DFT results

At the r²SCAN level, Rb2NiO2 [I4/mmm] shows a formation energy from the elements of -1.30 eV atom⁻¹.
At the r²SCAN level, CeKO2 [R-3m] shows a formation energy from the elements of -2.88 eV atom⁻¹.